First-principles data

| Formula | Case | Theory | Remark | Result |
|---|---|---|---|---|
| SiF4 adsorbed on Si(111)-(1×1)-H with monolayer H termination of the top Si atoms | coverage 0.87 × 10¹⁴ cm⁻², molecular state | r²SCAN+rVV10 | - | shortest nonbonded distance from Si of the adsorbed species to H of the substrate surface 2.95 angstrom; largest change in d(Si–F) from the free to the adsorbed molecule 0.002 angstrom |
| trisilylamine adsorbed on 4H-SiC(0001), with one H on each top Si atom | coverage 1.02 × 10¹⁴ cm⁻², molecular state | r²SCAN+rVV10 | - | shortest nonbonded distance from Si of the adsorbed species to H of the substrate surface 3.38 angstrom |
| SiH3 adsorbed on amorphous SiO2 with 4.1 OH per nm² | coverage 0.69 per nm², intact | r²SCAN+rVV10 | one small patch, and a learned potential made the glass; the surface is metastable, as it has a lower form | shortest nonbonded distance from Si of the adsorbed species to H of the substrate surface 2.56 angstrom; largest change in d(Si–H) from the free to the adsorbed molecule -0.007 angstrom |